Calculated properties

compound; symmetry; case; functional; remark; result
niobium film strained to the in-plane lattice constant of bare ZrN(100); -; -; DFT-PBEsol; "the same calculation in r2SCAN+rVV10 missed its lab check on wetting; the program warned about an electronic state"; binding energy per atom of the first monolayer against free atoms (positive if bound) 6.53 eV
missing O atom with H added, near the boundary of amorphous HfO2 on amorphous InGaZn4O7; -; 6.7 Å into the amorphous InGaZn4O7 from interface 1; hybrid DFT (HSE06); "one site in one model; one charge is only metastable; the glass itself may hold the carrier; the passivant doesn't stay bonded at the defect; includes a wider rearrangement of the stack; its depth differs with its charge; this method missed its lab check"; transition level above valence band of amorphous InGaZn4O7 (+3/+1) 2.82 eV
zinc blende AlAs; F-43m; H at an interstitial site (H_{i}), charge -1, no free-carrier scattering, 1e20 defects/cm³; HSE06 (partly with r2SCAN force constants) + T-matrix and Boltzmann transport; "the same calculation in r2SCAN missed its lab check on dopants that give free carriers; the defect's scattering is probably a little low"; lattice thermal conductivity at 300 K (with only the defect's force-constant change, as if it had no mass) 41.0 W/(m K)
amorphous mixed oxide of indium, gallium and zinc in the atomic proportions 1:2:1; -; Zn atom (bonded to 4 O at 1.87 to 2.26 Å), defect-free, quenched sample 4; HSE06 on r2SCAN geometries; "such values missed their lab check; a learned potential made the glass"; quadrupole coupling C_Q of ⁶⁷Zn 40.4 MHz
an antiparallel bilayer of ZrSe2 sliding from AbC AcB to AbC BaC stacking; -; under a vertical pressure of 8 GPa, sites lettered from the bottom, anions in capitals; DFT (LDA); not checked against measurements; "energy of a shear domain wall (Frenkel-Kontorova model) 1.288 eV/nm; energy of a tensile domain wall (Frenkel-Kontorova model) 2.026 eV/nm; width of a tensile domain wall (Frenkel-Kontorova model) 3.28 nm"
amorphous Ta2N with one added Sb atom; -; relaxed from the largest voids, mean over sites; RPBE on r2SCAN geometries; "the same calculation in r2SCAN missed its lab check; a learned potential made the glass; other atoms move most in some hops; the glass settled further at some sites; some hops don't start from their lowest state; single hops understate the barrier to diffusion"; "barrier of the easiest single hop 1.96 eV; solution energy at the easiest hop's saddle (against bulk Sb) 2.50 eV"
Os; P63/mmc; isolated [2-1-10] nanowire with a diameter of 1.53 nm, made, 36 atoms per repeat; DFT (r2SCAN); -; density of states at the Fermi level 1.06 states/(eV atom)
SiMe3Cl adsorbed on Si(100)-(2×1), with one Cl on each dimer atom; -; coverage 0.85 per nm², intact; rev-vdW-DF2//r2SCAN+rVV10; not checked against measurements; adsorption energy (negative if bound) -0.28 eV
ZnInGaO4; R3m; Re-on-Zn substitution (ReZn); hybrid DFT (HSE06); "spin-orbit coupling matters here, and is left out; less sure for a partly filled d or f shell; a charge may not be stable; an unsure finite-size correction; the carriers may be the host's own; the host's gap may be too narrow"; "transition level above valence band (+5/+4) 0.12 eV; transition level below conduction band (+5/+4) 2.91 eV"
interstitial H near the interface of SiO2 on Si(110); -; 5.2 Å into the amorphous SiO2 from interface 2, bonded to 1 O at charge +1, bonded to 1 Si at charge -1; TASK; "one site in one model; the same calculation in HSE06 missed its lab check"; transition level above valence band of Si (+1/-1) 0.75 eV
Cu2O(100) with bridging OH at an areal density of 5.6/nm², standing in for copper's native oxide; -; inhibitor layer of bis(dimethylamino)dimethylsilane (bound by SiMe2(NMe2)2 + H* → SiC4H12N* + C2H7N), 1.43 nm² cell; r2SCAN+rVV10; this method missed its lab check on layers' densities and losses; "reaction energy per added molecule (from 0 to 0.7 per nm²) -1.23 eV; reaction energy per added molecule (from 0.7 to 1.4 per nm²) -1.34 eV; reaction energy per added molecule (from 1.4 to 2.1 per nm²) -0.71 eV"
the 180° domain wall on (31-40) in wurtzite ZnO; -; an IDB* with a kink every 3½ cells, whose step moves those kinks, at +4% biaxial strain across the polar axis; HSE06 on r2SCAN+rVV10 geometries; "not checked against measurements; small changes of the gap are unreliable"; "computed band gap (of a single domain, on the supercell's k-mesh) 2.50 eV; computed band gap (with the walls, on the supercell's k-mesh) 2.50 eV; valence band edge relative to a single domain's 0.01 eV; conduction band edge relative to a single domain's 0.01 eV"
α-Al2O3; R-3c; C on O's site next to a vacancy of O, charge 0, C1 symmetry; RPBE at r2SCAN's lattice; -; mean distance from C to 3 Al neighbours (for the defect's C) 1.868 Å
bare W(110) surface; -; "reaction C11H19O2* + H2O → Hthd + OH* at a full inhibitor layer of 2,2,6,6-tetramethyl-3,5-heptanedione (enol) (bound by Hthd → C11H19O2* + ½ H2; 1.3 per nm²), 1.48 nm² cell"; rev-vdW-DF2//r2SCAN+rVV10; "r2SCAN+rVV10 missed its lab check on layers' densities and losses; a higher saddle may lie on the way"; "activation barrier (from the adsorbed state) 0.58 eV; transition-state energy (relative to the separated reactants) 0.02 eV"
gas-phase dissociative electron attachment e⁻ + Hf(MeCp)2Me → Hf(MeCp)Me⁻ + MeCp; -; -; r2SCAN-D4//ωB97X-D3(BJ); not checked against measurements; thermochemical threshold energy at 0 K 4.16 eV
a-InZnO (In:Zn = 2:1); -; "In atom (bonded to 5 O and 1 H; to 5 O without the defect; 1.92 Å from the defect) at interstitial H (charge -1; as H on metal; nearest metals In at 1.8 Å, In at 1.9 Å, Zn at 2.9 Å, In at 3.0 Å and Zn at 3.4 Å)"; DFT (r2SCAN); "not checked against measurements; a learned potential made the glass; usually not the lowest form at this charge; without the cell's charged background, about 0.2 eV higher per unit of positive charge; with the core hole its sign may differ"; "initial-state In 1s binding-energy shift (relative to its element's mean in the defect-free film) 0.14 eV; initial-state In 1s binding-energy shift (relative to the same atom without the defect) 0.10 eV"
gas-phase reaction BBr3 + H2S → BBr2(SH) + HBr; -; -; transition-state theory on CCSD(T)//PBE0-D3(BJ); "not checked against measurements; the barrier from the reactants' complex may be much higher"; "log10 of the rate per molecule in s⁻¹ under 100 Pa of the co-reactant (200 °C) -5.6; log10 of the rate per molecule in s⁻¹ under 100 Pa of the co-reactant (300 °C) -4.1; log10 of the rate per molecule in s⁻¹ under 100 Pa of the co-reactant (400 °C) -3.1"
transfer of CH2CHCH from adsorbed Co(CH2CHCH) to the Co(0001) surface, leaving a Co adatom; -; -; rev-vdW-DF2; "this method missed its lab check; the saddle has no imaginary mode on a rigid slab"; activation barrier from the adsorbed reactant 0.08 eV
polar orthorhombic (Pca21) Hf0.5Zr0.5O2 with Al on 12.5% of the cation sites and Nb on 12.5% of the cation sites; -; stress-free, one quasi-random Hf12Zr12Al4Nb4O64 cell, single domain, axis 1 the long one and 3 along the polarization as counted from fluorite; r2SCAN+rVV10; "not checked against measurements; functionals disagree widely"; piezoelectric constant e33 -2.06 C/m²
TiN; Fm-3m; I at an interstitial site (I_{i}), most stable site, I takes a site of N and pushes that atom out, I next to 6 Ti and 13 N, host N displaced off the lattice sites, I taken from I2 gas; PBEsol on rescaled r2SCAN geometries; "not checked against measurements; the small cell strains the interstitial, raising its energy"; "solution energy (without zero-point energy) 14.22 eV; solution energy (with zero-point energy from r2SCAN) 14.26 eV"
gaseous SeOCl; -; name: chlorooxoselenium; binary-encounter-Bethe (BEB) theory on Hartree-Fock orbitals with an ωB97M-V threshold; not checked against measurements; "electron-impact ionization rate coefficient (Maxwellian electrons, kT = 2 eV) 1.5e-16 m³/s; electron-impact ionization rate coefficient (Maxwellian electrons, kT = 3 eV) 1.3e-15 m³/s; electron-impact ionization rate coefficient (Maxwellian electrons, kT = 5 eV) 9.2e-15 m³/s; electron-impact ionization rate coefficient (Maxwellian electrons, kT = 10 eV) 5e-14 m³/s"
baddeleyite-type HfO2; -; P-on-Hf substitution (PHf), charge +1, P relaxed off the site, no free-carrier scattering, averaged over directions; r2SCAN + T-matrix and Boltzmann transport; "this method missed its lab check on dopants that give free carriers; the defect's scattering is probably a little low; the host's anharmonic force constants fit less well than usual"; "threshold defect concentration (lowering the lattice thermal conductivity at 300 K by 10%) 1.8e+19 cm⁻³; threshold defect concentration (lowering the lattice thermal conductivity at 300 K by 50%) 2.7e+20 cm⁻³"
H interstitial in 3:1:1 (In:Ga:Zn) amorphous In-Ga-Zn oxide; -; 168-atom sample no. 8; hybrid DFT (HSE06); "a learned potential made the glass; not checked against measurements; the RPA puts such levels lower in energy; the trap may ionise in a larger cell"; transition level below conduction band (+1/-1, between each charge's most stable site) -0.93 eV
a-GaZnO (Ga:Zn = 1:1); -; "O atom (bonded to 2 Ga and 1 Zn; 3.02 Å from the defect) at interstitial H (charge +1; as a hydroxyl; nearest metals Ga at 2.4 Å, Ga at 2.6 Å, Zn at 2.6 Å, Zn at 2.6 Å and Zn at 2.6 Å)"; DFT (r2SCAN); "such values missed their lab check; a learned potential made the glass; includes a lasting rearrangement of the glass"; "quadrupole coupling C_Q of ¹⁷O 6.07 MHz; field-gradient asymmetry η 0.45"
the gas-phase reaction Ru(MeCp)2 → Ru(MeCp) + MeCp; -; -; ωB97M(2)//PBE0-D3(BJ); "not checked against measurements; far from the other functionals"; reaction enthalpy at 298 K 621.6 kJ/mol
amorphous In-Ga-Zn oxide (In:Ga:Zn = 1:3:6); -; "O atom (bonded to 1 In, 1 Ga and 2 Zn; 3.96 Å from the defect) at interstitial H (charge -1; as H on metal; nearest metals Zn at 1.7 Å, In at 1.9 Å, Zn at 2.8 Å, Zn at 2.9 Å and Zn at 3.2 Å)"; DFT (r2SCAN); "not checked against measurements; a learned potential made the glass; usually not the lowest form at this charge; without the cell's charged background, about 0.2 eV higher per unit of positive charge; with the core hole its sign may differ"; "initial-state O 1s binding-energy shift (relative to its element's mean in the defect-free film) -0.56 eV; initial-state O 1s binding-energy shift (relative to the same atom without the defect) -0.10 eV"
amorphous Si4O5N2 with one added Ru atom; -; mean over cells' lowest sites; DFT (r2SCAN); "not checked against measurements; a learned potential made the glass"; "transition level above valence band (+2/+1) 0.38 eV; transition level above valence band (+1/0) 1.73 eV; transition level above valence band (0/-1) 2.85 eV"
HfSiO4; I41/amd; vacancy of Hf next to interstitial H, charge 0, spin 1/2, about C1 symmetry, nucleus: O with 1 Si at 1.70 Å and 1 Hf at 2.40 Å, with the most spin; r2SCAN on HSE06 geometries; "this charge is never the stable one; in a test radical the isotropic part was over 25% off the all-electron value"; "isotropic ¹⁷O hyperfine coupling a -88.8 MHz; axial ¹⁷O hyperfine coupling b (A∥ = a + 2b) -121 MHz"
gas-phase reaction HfH(NMe2)3 → HfH(NMe2)2 + NMe2; -; -; r2SCAN-D4//PBE0-D3(BJ); not checked against measurements; bond dissociation enthalpy at 298 K 384.0 kJ/mol
CH3NH2 adsorbed on Al/Rh-terminated RhAl(110); -; -; detailed balance with unit sticking on r2SCAN+rVV10//rev-vdW-DF2; the same calculation in rev-vdW-DF2 missed its lab check on binding energies; "log10 of the desorption rate constant in s⁻¹ (200 °C) 5.1; log10 of the desorption rate constant in s⁻¹ (300 °C) 7.0; log10 of the desorption rate constant in s⁻¹ (400 °C) 8.4"
cubic Y2O3; Ia-3; Al migration by the vacancy mechanism, path: the lowest for long-range travel, on Y's site, paired with a vacancy of Y, charge -3; DFT (r2SCAN); "a rival form or path lies close; not checked against measurements"; "lowest principal value of the saddle's elastic dipole less the ground state's orientation average (positive if it expands the crystal) -6.5 eV; middle principal value of the saddle's elastic dipole less the ground state's orientation average (positive if it expands the crystal) 10.2 eV; highest principal value of the saddle's elastic dipole less the ground state's orientation average (positive if it expands the crystal) 14.6 eV"
bare Ge(100), with buckled dimers (p(2×2)); -; C atom (bonded to 3 H and C) of intact adsorbed EtSH, coverage 0.78 per nm²; r2SCAN+rVV10; -; "bond length C-H 1.09 Å; bond length C-C 1.51 Å; height above the adsorbate-free surface's top heavy atom 2.7 Å"